Relaxed structures from a DFT study of O on Se's site next to a vacancy of Se in WSe2 (P63/mmc); 2H polytype, at the measured lattice

They can include metastable forms, forms that only their symmetry keeps from distorting, and reference structures, such as a clean host or a free molecule. Many lattices were held, and may come from another functional. Learned potentials proposed many of the starting structures, and made any amorphous part.

A supercell with the defect (1 O, 46 Se and 24 W atoms), relaxed in r2SCAN:
71
Lattice="-9.846 5.6846 0 -9.846 -5.6846 0 3.282 0 12.96" pbc="T T T"
Se -8.195 -4.738 1.571
Se -13.122 -1.9 1.571
Se -9.834 -1.897 1.571
Se -6.55 -1.894 1.577
Se -3.283 -1.895 1.571
Se -14.761 0.947 1.572
Se -11.482 0.945 1.569
Se -8.195 0.942 1.573
Se -4.916 0.935 1.575
Se -1.635 0.946 1.566
Se -9.838 3.787 1.565
Se -6.556 3.783 1.571
W -9.838 -3.794 3.236
W -6.553 -3.791 3.24
W -11.478 -0.95 3.235
W -8.194 -0.95 3.241
W -4.912 -0.951 3.25
W -14.76 -0.95 3.237
W -1.633 -0.95 3.229
W -13.118 1.896 3.238
W -9.837 1.894 3.235
W -6.554 1.891 3.24
W -3.272 1.889 3.238
W -8.197 4.734 3.235
Se -8.198 -4.742 4.903
Se -13.119 -1.899 4.903
Se -9.84 -1.899 4.904
Se -6.557 -1.899 4.912
Se -3.264 -1.895 4.907
Se -14.759 0.945 4.905
Se -11.477 0.944 4.902
Se -8.2 0.946 4.906
Se -4.913 0.947 4.91
Se -1.631 0.936 4.902
Se -9.843 3.791 4.9
Se -6.557 3.788 4.904
Se -9.913 -3.859 8.061
Se -6.572 -3.789 8.062
Se -4.838 -0.963 8.058
Se -14.78 -0.949 8.069
Se -11.494 -0.942 8.065
Se -8.213 -0.941 8.07
Se -3.227 1.832 8.061
Se -6.566 1.893 8.067
Se -13.102 1.986 8.057
Se -9.878 1.983 8.064
Se -8.305 4.721 8.063
O -1.647 -0.944 8.542
W -8.238 -4.749 9.715
W -13.123 -1.915 9.723
W -9.869 -1.914 9.724
W -6.544 -1.892 9.722
W -3.1 -1.782 9.718
W -1.653 0.732 9.72
W -4.895 0.928 9.716
W -14.763 0.972 9.721
W -11.496 0.985 9.715
W -8.223 0.974 9.726
W -6.599 3.787 9.725
W -10.045 3.899 9.723
Se -9.912 -3.872 11.369
Se -6.577 -3.791 11.377
Se -4.825 -0.958 11.374
Se -14.774 -0.945 11.377
Se -11.495 -0.931 11.38
Se -8.209 -0.944 11.378
Se -3.227 1.817 11.373
Se -6.555 1.889 11.383
Se -13.092 1.993 11.371
Se -9.895 1.989 11.371
Se -8.314 4.732 11.369

A supercell with the defect (1 O, 46 Se and 24 W atoms), relaxed in HSE06:
71
Lattice="-9.846 5.6846 0 -9.846 -5.6846 0 3.282 0 12.96" pbc="T T T"
Se -8.192 -4.739 1.584
Se -13.118 -1.901 1.584
Se -9.832 -1.898 1.584
Se -6.548 -1.896 1.589
Se -3.28 -1.897 1.584
Se -14.758 0.946 1.585
Se -11.478 0.943 1.584
Se -8.192 0.942 1.585
Se -4.912 0.936 1.588
Se -1.632 0.944 1.581
Se -9.834 3.786 1.578
Se -6.552 3.783 1.585
W -9.835 -3.795 3.237
W -6.551 -3.792 3.24
W -14.756 -0.951 3.238
W -11.474 -0.952 3.237
W -8.191 -0.952 3.241
W -4.91 -0.952 3.248
W -1.629 -0.952 3.23
W -13.116 1.894 3.239
W -9.834 1.893 3.236
W -6.55 1.89 3.24
W -3.269 1.889 3.239
W -8.194 4.733 3.236
Se -8.195 -4.742 4.891
Se -13.116 -1.9 4.891
Se -9.836 -1.9 4.892
Se -6.554 -1.901 4.898
Se -3.262 -1.897 4.894
Se -14.757 0.944 4.893
Se -11.474 0.944 4.891
Se -8.196 0.945 4.892
Se -4.91 0.946 4.897
Se -1.628 0.936 4.89
Se -9.839 3.789 4.888
Se -6.554 3.787 4.892
Se -9.918 -3.857 8.074
Se -6.576 -3.788 8.071
Se -4.842 -0.964 8.069
Se -14.782 -0.948 8.081
Se -11.497 -0.94 8.075
Se -8.218 -0.941 8.082
Se -3.228 1.834 8.073
Se -6.569 1.895 8.076
Se -13.108 1.987 8.069
Se -9.88 1.987 8.076
Se -8.307 4.722 8.077
O -1.65 -0.943 8.559
W -8.241 -4.747 9.713
W -13.123 -1.913 9.722
W -9.873 -1.913 9.723
W -6.547 -1.893 9.72
W -3.104 -1.781 9.717
W -1.656 0.733 9.721
W -4.898 0.929 9.712
W -14.767 0.975 9.72
W -11.5 0.986 9.713
W -8.225 0.977 9.724
W -6.602 3.787 9.724
W -10.048 3.901 9.723
Se -9.914 -3.869 11.356
Se -6.58 -3.79 11.365
Se -4.831 -0.956 11.359
Se -14.778 -0.944 11.363
Se -11.498 -0.93 11.368
Se -8.212 -0.943 11.364
Se -3.232 1.819 11.358
Se -6.558 1.889 11.368
Se -13.097 1.992 11.357
Se -9.898 1.99 11.356
Se -8.315 4.733 11.355

A supercell with the defect (1 O, 46 Se and 24 W atoms), relaxed in PBEsol:
71
Lattice="-9.846 5.6846 0 -9.846 -5.6846 0 3.282 0 12.96" pbc="T T T"
Se -8.193 -4.737 1.566
Se -13.119 -1.899 1.566
Se -9.832 -1.897 1.567
Se -6.55 -1.896 1.574
Se -3.28 -1.896 1.568
Se -14.759 0.947 1.567
Se -11.479 0.944 1.564
Se -8.191 0.942 1.568
Se -4.913 0.938 1.572
Se -1.633 0.946 1.562
Se -9.835 3.786 1.56
Se -6.553 3.783 1.566
W -9.835 -3.794 3.235
W -6.551 -3.791 3.239
W -8.191 -0.95 3.241
W -4.91 -0.951 3.248
W -1.63 -0.95 3.227
W -14.757 -0.949 3.236
W -11.475 -0.95 3.235
W -13.115 1.894 3.237
W -9.834 1.894 3.233
W -6.55 1.891 3.24
W -3.269 1.89 3.237
W -8.193 4.734 3.233
Se -8.196 -4.742 4.905
Se -13.117 -1.898 4.906
Se -9.837 -1.899 4.906
Se -6.555 -1.9 4.914
Se -3.262 -1.897 4.907
Se -14.756 0.944 4.907
Se -11.474 0.945 4.905
Se -8.197 0.946 4.908
Se -4.91 0.947 4.912
Se -1.628 0.938 4.903
Se -9.838 3.79 4.899
Se -6.554 3.788 4.906
Se -9.915 -3.854 8.06
Se -6.576 -3.789 8.06
Se -4.846 -0.965 8.055
Se -14.783 -0.949 8.065
Se -11.497 -0.941 8.064
Se -8.217 -0.94 8.066
Se -3.231 1.838 8.058
Se -6.568 1.893 8.065
Se -13.109 1.984 8.055
Se -9.877 1.979 8.062
Se -8.302 4.719 8.062
O -1.648 -0.944 8.557
W -8.242 -4.75 9.715
W -13.129 -1.915 9.724
W -9.869 -1.914 9.725
W -6.55 -1.889 9.722
W -3.109 -1.784 9.718
W -1.656 0.74 9.721
W -4.897 0.928 9.716
W -14.764 0.97 9.721
W -11.5 0.986 9.716
W -8.226 0.971 9.727
W -6.6 3.788 9.726
W -10.041 3.894 9.724
Se -9.913 -3.867 11.372
Se -6.58 -3.791 11.379
Se -4.834 -0.959 11.376
Se -14.777 -0.944 11.383
Se -11.498 -0.93 11.383
Se -8.212 -0.944 11.384
Se -3.231 1.822 11.376
Se -6.556 1.887 11.386
Se -13.1 1.99 11.374
Se -9.894 1.985 11.374
Se -8.311 4.731 11.372

A supercell with the defect (1 O, 46 Se and 24 W atoms), relaxed in RPBE:
71
Lattice="-9.846 5.6846 0 -9.846 -5.6846 0 3.282 0 12.96" pbc="T T T"
Se -8.198 -4.735 1.547
Se -13.124 -1.898 1.547
Se -9.838 -1.896 1.547
Se -3.286 -1.892 1.546
Se -14.763 0.949 1.547
Se -11.484 0.947 1.548
Se -8.198 0.946 1.549
Se -4.916 0.938 1.55
Se -1.637 0.947 1.545
Se -9.841 3.789 1.542
Se -6.558 3.786 1.548
Se -6.551 -1.892 1.551
W -9.839 -3.791 3.238
W -6.555 -3.789 3.238
W -14.761 -0.947 3.237
W -11.48 -0.949 3.236
W -8.195 -0.948 3.24
W -4.913 -0.948 3.248
W -1.635 -0.949 3.23
W -13.121 1.899 3.239
W -9.838 1.897 3.236
W -6.554 1.892 3.24
W -3.273 1.892 3.239
W -8.2 4.737 3.236
Se -8.199 -4.739 4.927
Se -13.122 -1.896 4.928
Se -9.841 -1.897 4.928
Se -6.559 -1.897 4.933
Se -3.267 -1.892 4.933
Se -14.762 0.948 4.929
Se -11.48 0.947 4.926
Se -8.201 0.948 4.929
Se -4.915 0.949 4.933
Se -1.633 0.938 4.928
Se -9.846 3.794 4.927
Se -6.559 3.79 4.927
Se -9.908 -3.855 8.038
Se -6.57 -3.791 8.04
Se -14.778 -0.951 8.047
Se -4.843 -0.965 8.032
Se -11.493 -0.944 8.044
Se -8.212 -0.943 8.047
Se -3.228 1.837 8.037
Se -6.564 1.891 8.046
Se -13.104 1.978 8.033
Se -9.872 1.976 8.042
Se -8.295 4.717 8.042
O -1.643 -0.947 8.514
W -8.235 -4.751 9.716
W -13.124 -1.918 9.726
W -9.865 -1.917 9.726
W -6.544 -1.891 9.722
W -3.105 -1.787 9.711
W -1.652 0.737 9.714
W -4.894 0.926 9.716
W -14.759 0.968 9.723
W -11.495 0.982 9.717
W -8.222 0.969 9.728
W -6.596 3.786 9.728
W -10.037 3.892 9.719
Se -9.911 -3.874 11.391
Se -6.574 -3.792 11.4
Se -4.823 -0.962 11.395
Se -14.772 -0.947 11.404
Se -11.493 -0.934 11.405
Se -8.206 -0.948 11.405
Se -3.223 1.813 11.396
Se -6.553 1.885 11.408
Se -13.091 1.993 11.394
Se -9.893 1.987 11.395
Se -8.311 4.729 11.393
